GaAl4BAs6 (No. 8) by PBEsol+D3(BJ) -> electron effective mass 0.13 m₀
lithium aluminum disulfide (No. 156) by LMBJ -> calculated direct gap Eg,dir 4.277 eV
CsAgC2 (No. 123) by r²SCAN+SOC -> E_form 0.26 eV per atom
AuPO4 (C2/c) by MS2 -> calculated direct gap Eg,dir 2.288 eV
Sc4C2SSe (No. 187) by PBEsol -> incompressibility 130 GPa
Ta2ZrAsP2 (Amm2) by HSE06 -> calculated electronic band gap 0.00 eV
Ba2LiAgP2 (No. 12) by PBEsol (remark: doubtful) -> ε(0) 26.1
CdHg3O4 (No. 6), +2% biaxial strain in the (010) plane, other dimensions held by PET-MAD-S 1.6+D3(BJ) (machine-learned potential) -> lowest optical phonon frequency at Γ (imaginary shown as negative) 39.63 cm^-1
KScTe2 (No. 194) by PBEsol -> incompressibility 33 GPa
Sc2Fe3Ir (No. 166) by PBEsol -> average volume per atom 14.2 Å³/atom
SrAuZn2Si (Fmm2) by r2SCAN -> DOS within ~0.4 eV of EF 0.300 states/eV per atom, frequency of the highest optical mode at Γ in the computed cell 303.7 cm^-1, ΔH_mix relative to SrAuZn3 (I4mm) and SrAuSi3 (I4mm) -97.65 meV atom⁻¹
zinc metaborate (No. 15) by r²SCAN+rVV10 -> E_form -2.34 eV per atom
YScCuAg (No. 216) by PBEsol -> incompressibility 85 GPa
In2Al3AsBi4 (No. 160) by r2SCAN -> E_form -0.06 eV per atom
Ti3PtCo2 (No. 123) by PBEsol+DMFT -> largest long-lived d-shell local moment in the paramagnetic state 0.323 Bohr magnetons, maximum short-time (τ = 0) d-shell moment 1.634 Bohr magnetons, quasiparticle mass enhancement factor m*/mb 1.391
copper(I) hexafluoroantimonate (No. 148) by TASK -> calculated electronic band gap 0.00 eV
LiPbBr3 (No. 11) by PBEsol -> polycrystalline transverse sound velocity 0.926 km/s, Debye temperature derived from elastic moduli 97.49 K
Sc2InAl3N6 (No. 164) by PBEsol -> E_form -1.28 eV per atom
Sr2AlO3H (No. 107) by SevenNet-0 (machine-learned potential) -> E_form -2.44 eV per atom
Ta2Pb (No. 139), -3.6% biaxial strain in the (110) plane by M06-SX -> DOS within ~0.2 eV of EF 0.235 states/eV per atom, mean magnitude of the group velocity on the Fermi surface 7.568 10⁵ m/s
Ag2HgSiS3Te (No. 8) by mBEEF -> direction-averaged hole mass mh (harmonic mean) 0.895 m₀
AgCuF6 (No. 148) by PBEsol (remark: without LO-TO splitting) -> highest-frequency Γ mode without LO–TO splitting 532 cm^-1
BAl6Sb3As4 (No. 12) by HSE06 -> average volume per atom 19.5 Å³/atom
Lu3RhNi2 (No. 123) by HSE06 (remark: without LO-TO splitting) -> highest-frequency Γ mode without LO–TO splitting 149 cm^-1